## ZrCo3B2 (R-3m, No. 166)
DFT (r2SCAN) results
CIE L*: 80
a* value: 0.00
b* coordinate in CIELAB colour space: 5
CIELAB chroma C*: 5

## Ba2Pd3Zn5 (Ibam, No. 72)
DFT (r2SCAN) results
CIE L*: 84
a* value: -2
b* coordinate in CIELAB colour space: 8
CIELAB chroma C*: 8

## La2PdPt3In2 (P3m1)
DFT (r2SCAN) results
CIE L*: 72
a* value: 6
b* coordinate in CIELAB colour space: 0.00
CIELAB chroma C*: 6

## Mg3CuSi2 (Pnma)
DFT (r2SCAN) results
CIE L*: 79
a* value: 2
b* coordinate in CIELAB colour space: 6
CIELAB chroma C*: 6

## Hf2TaZn6 (P6/mmm, No. 191)
DFT (r2SCAN) results
CIE L*: 75
a* value: 2
b* coordinate in CIELAB colour space: 3
CIELAB chroma C*: 4

## Cs3NaPb2F9 (P-3m1, No. 164)
DFT (r2SCAN) results
CIE L*: 25
a* value: 11
b* coordinate in CIELAB colour space: -8
CIELAB chroma C*: 14

## Sr2Pd4Ge3P (P-4m2, No. 115)
DFT (r2SCAN) results
CIE L*: 82
a* value: -2
b* coordinate in CIELAB colour space: 20
CIELAB chroma C*: 20

## Sn (I4/m, No. 87)
DFT (r2SCAN) results
CIE L*: 94
a* value: 0.00
b* coordinate in CIELAB colour space: 2
CIELAB chroma C*: 2